Computed values

## B + Sb system (two neutral atoms in free space), for the lowest-energy unrestricted determinant found
scalar-relativistic LDA results
remark: unlike r2SCAN's
N↑ − N↓ at 1.8 Å separation: 0.00

## GaN, Hg-for-Ga substitution, total magnetization (μB): 1 for q = 0, 0 for q = -1
hybrid DFT (HSE06) results
remark: such values missed their lab check
full width at half maximum of the emission band at 0 K for electron capture at charge 0: 0.35 eV

## the aqueous conversion of [HfF(OH)2(H2O)4]⁺ (pentagonal bipyramidal, singlet) to [HfF(OH)2(H2O)3]⁺ (octahedral, singlet), balanced by liquid water
ωB97M-V/SMD//B3LYP-D4 with no outer waters results
remark: not checked against measurements
ΔG⦵ at 25 °C: -11.1 kJ/mol

## gaseous ReOBr, name: bromooxorhenium
ωB97M-V//ωB97X-D3(BJ) results
electronic energy of the quintet relative to the triplet: 0.37 eV

## bare Cu(111) versus amorphous Si3N4 with 4.3 NH2 and 4.3 NH per nm², initial uptake of HfCl4 after the inhibitor pivalic acid (100 Pa; a full layer wherever it stays), precursor pressure of 10 Pa
transition-state theory on optB88-vdW//r2SCAN+rVV10 (no better than guessing on published processes) results
remark: r2SCAN+rVV10 missed its lab check on sticking probabilities; first steps on ideal surfaces, not a film's selectivity; one patch of a glass that a learned potential made; the limits are for a further step that takes 1 s or no time; the slab has a lower form; this approach missed its lab check on selectivity; uptake on Cu(111) is rough; uptake on Si3N4 may be too low
lower bound on the orders of magnitude by which uptake is faster on Cu(111) than on Si3N4 at 150 °C: 29.5
lower bound on the orders of magnitude by which uptake is faster on Cu(111) than on Si3N4 at 250 °C: 24.1
lower bound on the orders of magnitude by which uptake is faster on Cu(111) than on Si3N4 at 350 °C: 20.4
upper limit of log10 of the uptake rate on Cu(111) over that on Si3N4 at 150 °C: 37.2
upper limit of log10 of the uptake rate on Cu(111) over that on Si3N4 at 250 °C: 30.6
upper limit of log10 of the uptake rate on Cu(111) over that on Si3N4 at 350 °C: 26.2

## Zr(NEtMe)4 adsorbed on amorphous InGaZnO4 with 6.9 OH per nm², non-dissociative adsorption, θ = 0.43 nm⁻²
r2SCAN+rVV10 results
remark: one small patch, and a learned potential made the glass; the surface is metastable, as it has a lower form; at best metastable, as a reacted form is lower in r2SCAN+rVV10
slab deformation energy: 1.44 eV
energy cost of distorting the adsorbate from its free geometry to its adsorbed geometry: 1.44 eV
E_int between the deformed adsorbate and surface: -5.20 eV
change in nonlocal dispersion energy on adsorption: -1.05 eV

## amorphous InGaO_x (In/Ga = 3/1), hydroxyl's H at an O vacancy holding two H (charge +2)
LAK on r2SCAN geometries results
remark: such values missed their lab check, which had only other elements; a learned potential made the glass; some sites include a lasting rearrangement of the glass
mean magnitude of the ²H quadrupolar coupling constant C_Q over 4 sites: 0.239 MHz
smallest absolute ²H quadrupole coupling constant C_Q among 4 sites: 0.199 MHz
upper end of the range of ²H C_Q magnitudes at 4 sites: 0.289 MHz
1σ dispersion in the magnitude of C_Q (e²qQ/h) for ²H over 4 sites: 0.040 MHz

## gallium-doped Si3Ge (P-4m2) with [Ga_Ge] = 1.5×10²¹ cm⁻³ (12.5% of that sublattice), ordered alloy, neutral dopants in a periodic supercell, undoped r2SCAN lattice parameters, without SOC
TASK on r2SCAN geometries results
remark: not checked against measurements
energy difference between the valence band edge and the Fermi level (Ev − EF): 0.457 eV
conduction band edge energy measured from the Fermi level: 1.141 eV

## aqueous [Zn(C4H4O6)(H2O)5], octahedral, singlet, ligand bound by 1 carboxyl O, protonated at alcohol O ×2; ligand, in any protonation state: L-tartrate
ωB97M-V/SMD//B3LYP-D4 with 12 explicit outer waters results
sum of IAO charges on the outer-shell water molecules: 0.07 e

## N/Ti-terminated TiN(100) with adsorbed CHNH
rev-vdW-DF2 results
net charge of the adsorbed species by Bader analysis: -0.63 e
Δφ on adsorption at 1.07 nm² per adsorbate: -0.03 eV
highest harmonic wavenumber of the adsorbate: 3271 1/cm

## Ruddlesden-Popper Ca3Zr2O7, (001) film at +2% biaxial strain, space group Cmc21, the ideal Ruddlesden-Popper cell's axes a ≤ b
DFT (LDA) results
remark: not checked against measurements
mean Zr polar displacement ⟨ua⟩: 0.052 Å
mean polar displacement Δ_Zr along b: 0.052 Å
average c-axis polar displacement of zirconium atoms: 0.000 Å
ionic polarization P_ion (nominal charges): 16.4 μC/cm²

## the gas-phase dissociative ionization e⁻ + ZnEt(iPr) → Zn(iPr) + C2H5⁺ + 2 e⁻
ωB97M-V//ωB97X-D3(BJ) results
remark: not checked against measurements
thermodynamic threshold energy at 0 K: 10.73 eV

## Co/Si-terminated CoSi(100) with adsorbed CH3CCHCCH2
r2SCAN+rVV10//rev-vdW-DF2 results
remark: the same calculation in rev-vdW-DF2 missed its lab check; the slab's lower magnetic state isn't used
formation energy referenced to gas-phase CH4 and H2: 4.83 eV

## H2O on unpassivated NiO(100), non-dissociative adsorption, θ = 0.73 nm⁻²
r2SCAN+rVV10 results
remark: no Hubbard U
slab deformation energy: 0.05 eV
energy cost of distorting the adsorbate from its free geometry to its adsorbed geometry: 0.01 eV
E_int between the deformed adsorbate and surface: -0.80 eV
change in nonlocal dispersion energy on adsorption: -0.13 eV
zero-point energy change upon adsorption (ΔZPE): 0.10 eV
highest harmonic vibrational frequency of the adsorbate: 3722 1/cm

## amorphous Ga-Zn oxide (Ga:Zn = 5:1), O atom (bonded to 2 Ga and 1 Zn; 3.93 Å from the defect) at interstitial H (charge -1; as H on metal; nearest metals Ga at 1.7 Å, Ga at 2.0 Å, Ga at 2.2 Å, Ga at 2.7 Å and Ga at 2.9 Å)
LAK on r2SCAN geometries results
remark: such values missed their lab check; a learned potential made the glass; usually not the lowest form at this charge
¹⁷O quadrupole coupling constant (C_Q): 4.48 MHz

## zinc-blende ZnS(110), with one H2S for each top Zn, a third of them split into SH and H, band of the rock of SH2 bonded to Zn (mixed with the wag of SH2 bonded to Zn; the higher in wavenumber of 2 such; one mode per cell), 1.2 nm² cell
DFT-PBEsol results
harmonic vibrational frequency: 696 1/cm